Within r²SCAN+rVV10, HfO2 (T phase, P42/nmc symmetry) (on a (011) polar-phase template at +2% epitaxial strain, each phase in its own minimum-energy orientation) (remark: this method missed its lab check; the tetragonal cell is distorted, and is tetragonal only on average) is found to have a mean static dielectric constant at fixed strain of 28.3, an out-of-plane static dielectric constant (constant strain, c axis in plane) of 35.7, a lowest eigenvalue of the clamped static dielectric tensor of 17.4, an intermediate principal static dielectric constant at constant strain of 31.9 and a largest principal low-frequency dielectric constant, clamped (fixed strain) of 35.7.
tetragonal (P42/nmc) Hf0.5Zr0.5O2 doped with Ge on 6.25% of the cation sites, plus uncompensated vacancies on 3.12% of the O sites (unstressed, disorder represented by a single Hf15Zr15Ge2O62 quasirandom cell) was studied in DFT-PBEsol (remark: the same calculation in r2SCAN+rVV10 missed its lab check; the cell is held, and may deform if free), where its mean static dielectric constant at fixed strain equals 40.5, its lowest eigenvalue of the clamped static dielectric tensor equals 20.9, its intermediate principal static dielectric constant at constant strain equals 46.9 and its largest principal low-frequency dielectric constant, clamped (fixed strain) equals 53.7.
Within DFT-HSE06, Ce-doped t-Hf0.25Zr0.75O2 (P42/nmc, 6.25% Ce on cation sites) (unstressed, disorder represented by a single Zr23Hf7Ce2O64 quasirandom cell) (remark: the same calculation in r2SCAN+rVV10 missed its lab check) is found to have a mean static dielectric constant at fixed strain of 57.1, a lowest eigenvalue of the clamped static dielectric tensor of 19.3, an intermediate principal static dielectric constant at constant strain of 75.3 and a largest principal low-frequency dielectric constant, clamped (fixed strain) of 76.6.
Within DFT-r2SCAN, polar orthorhombic (Pca21) Hf0.5Zr0.5O2 with Cd on 9.38% of the cation sites and compensating vacancies on 4.69% of the O sites (stress-free, one quasi-random Zr15Hf14Cd3O61 cell) (remark: the polar phase is strongly distorted; a more distorted form of the stress-free polar phase is lower; linear only in small fields) is found to have a mean static dielectric constant at fixed strain of 31.0, a static relative permittivity εr along the long axis a at constant strain of 23.4, a clamped static relative permittivity along b of 30.7 and a static dielectric tensor component ε33 at fixed strain, with 3 along the polar axis c of 38.8.
Within DFT-r2SCAN, t-Hf0.5Zr0.5O2:Sc (P42/nmc) with 6.25% Sc on the cation sublattice and 1.56% charge-compensating V_O on the O sublattice (εxx = εyy = -1% referred to the polar phase's (001) plane, this phase's own lowest-energy orientation, one SQS realization, Hf15Zr15Sc2O63) (remark: the same calculation in r2SCAN+rVV10 missed its lab check) is found to have a mean static dielectric constant at fixed strain of 56.0, an out-of-plane static dielectric constant (constant strain, c axis in plane) of 75.8, a lowest eigenvalue of the clamped static dielectric tensor of 18.8, an intermediate principal static dielectric constant at constant strain of 72.0 and a largest principal low-frequency dielectric constant, clamped (fixed strain) of 77.2.
Within DFT (LDA), ZrO2 (T phase, P42/nmc symmetry) (on a (001) polar-phase template at +1% epitaxial strain, each phase in its own minimum-energy orientation) (remark: the same calculation in r2SCAN+rVV10 missed its lab check) is found to have a mean static dielectric constant at fixed strain of 53.8, an out-of-plane static dielectric constant (constant strain, c axis in plane) of 67.9, a lowest eigenvalue of the clamped static dielectric tensor of 19.0, an intermediate principal static dielectric constant at constant strain of 67.9 and a largest principal low-frequency dielectric constant, clamped (fixed strain) of 74.5.
Within DFT-PBEsol, the polar Pca2₁ phase of ZrO2 with 3.12 cat.% Sc and 3.12 cat.% Ta (unstressed, disorder represented by a single Zr30ScTaO64 quasirandom cell) is found to have a mean static dielectric constant at fixed strain of 26.5, a static relative permittivity εr along the long axis a at constant strain of 22.8, a clamped static relative permittivity along b of 29.1 and a static dielectric tensor component ε33 at fixed strain, with 3 along the polar axis c of 27.6.
defective CaTiO3 in the perovskite structure with 1 O vacancy and 2 Ti-site Sc per 8 f.u. (0 K clamped monodomain response, lowest-energy atomic arrangement found, zero-stress geometry in P1, axes apc ≤ bpc ≤ cpc) was studied in r²SCAN+rVV10 with PBEsol's Born charges and ε∞ (remark: this method missed its lab check; the cell is polar, so this may be a frozen ferroelectric's response; r2SCAN+rVV10 overestimates undoped CaTiO3's permittivity), where its isotropic average of the static dielectric tensor equals 52.3, its a-axis static dielectric constant equals 60.8, its zero-frequency dielectric constant for E ∥ b equals 61.6 and its c-axis static dielectric constant equals 34.4.
Ge-doped t-Hf0.5Zr0.5O2 (P42/nmc, 6.25% Ge on cation sites) (εxx = εyy = +1% referred to the polar phase's (001) plane, this phase's own lowest-energy orientation, one SQS realization, Hf15Zr15Ge2O64) was studied in DFT-r2SCAN (remark: the same calculation in r2SCAN+rVV10 missed its lab check; the tetragonal cell is distorted, and is tetragonal only on average), where its mean static dielectric constant at fixed strain equals 28.1, its out-of-plane static dielectric constant (constant strain, c axis in plane) equals 34.3, its lowest eigenvalue of the clamped static dielectric tensor equals 18.2, its intermediate principal static dielectric constant at constant strain equals 29.8 and its largest principal low-frequency dielectric constant, clamped (fixed strain) equals 36.3.
Within DFT (LDA), vacancy-compensated Ni-doped HfO2 (monoclinic, P21/c) with 3.12% Ni on cation sites and 1.56% vacancies on O sites (unstressed, disorder represented by a single Hf31NiO63 quasirandom cell) (remark: the gap is narrow, which makes responses unsure) is found to have a mean static dielectric constant at fixed strain of 18.4, a lowest eigenvalue of the clamped static dielectric tensor of 14.4, an intermediate principal static dielectric constant at constant strain of 19.4 and a largest principal low-frequency dielectric constant, clamped (fixed strain) of 21.3.
Within DFT (LDA), Zr-doped rutile TiO2 (4 Zr replacing Ti in 8 formula units) (monodomain at 0 K under constant strain, modeled by a single stress-free quasirandom cell in Cm, axes of the ideal rutile parent with a ≤ b) (remark: the same calculation in r2SCAN+rVV10 missed its lab check; the cell is polar, so this may be a frozen ferroelectric's response; undoped rutile TiO2 comes out much too soft) is found to have an isotropic average of the static dielectric tensor of 139, an a-axis static dielectric constant of 151, a zero-frequency dielectric constant for E ∥ b of 151 and a c-axis static dielectric constant of 115.
Ga-doped polar orthorhombic ZrO2 (Pca2₁) with Ga on 6.25% of cation sites and charge-compensating vacancies on 1.56% of O sites (unstressed, disorder represented by a single Zr30Ga2O63 quasirandom cell) was studied in DFT-HSE06, where its mean static dielectric constant at fixed strain equals 27.6, its static relative permittivity εr along the long axis a at constant strain equals 20.8, its clamped static relative permittivity along b equals 27.9 and its static dielectric tensor component ε33 at fixed strain, with 3 along the polar axis c equals 34.2.
(Lu, Ta) co-doped monoclinic HfO2 (P21/c) with 6.25% Lu and 6.25% Ta on the cation sites (unstressed, disorder represented by a single Hf28Lu2Ta2O64 quasirandom cell) was studied in r²SCAN+rVV10, where its mean static dielectric constant at fixed strain equals 17.7, its lowest eigenvalue of the clamped static dielectric tensor equals 14.4, its intermediate principal static dielectric constant at constant strain equals 18.6 and its largest principal low-frequency dielectric constant, clamped (fixed strain) equals 20.2.
Within DFT-PBEsol, t-ZrO2:Mg (P42/nmc) with 3.12% Mg on the cation sublattice and 1.56% charge-compensating V_O on the O sublattice (εxx = εyy = 0% referred to the polar phase's (001) plane, this phase's own lowest-energy orientation, one SQS realization, Zr31MgO63) (remark: the same calculation in r2SCAN+rVV10 missed its lab check) is found to have a mean static dielectric constant at fixed strain of 58.4, an out-of-plane static dielectric constant (constant strain, c axis in plane) of 77.8, a lowest eigenvalue of the clamped static dielectric tensor of 20.0, an intermediate principal static dielectric constant at constant strain of 71.9 and a largest principal low-frequency dielectric constant, clamped (fixed strain) of 83.2.
Within r²SCAN+rVV10, (Al, Ta) co-doped monoclinic HfO2 (P21/c) with 3.12% Al and 3.12% Ta on the cation sites (unstressed, disorder represented by a single Hf30AlTaO64 quasirandom cell) is found to have a mean static dielectric constant at fixed strain of 17.7, a lowest eigenvalue of the clamped static dielectric tensor of 14.5, an intermediate principal static dielectric constant at constant strain of 18.4 and a largest principal low-frequency dielectric constant, clamped (fixed strain) of 20.0.
Within DFT (LDA), tetragonal (P42/nmc) HfO2 with B on 6.25% of the cation sites and compensating vacancies on 1.56% of the O sites (stress-free, one quasi-random Hf30B2O63 cell) (remark: the same calculation in r2SCAN+rVV10 missed its lab check; the tetragonal cell is distorted, and is tetragonal only on average) is found to have a mean static dielectric constant at fixed strain of 28.6, a lowest eigenvalue of the clamped static dielectric tensor of 20.6, an intermediate principal static dielectric constant at constant strain of 28.4 and a largest principal low-frequency dielectric constant, clamped (fixed strain) of 36.8.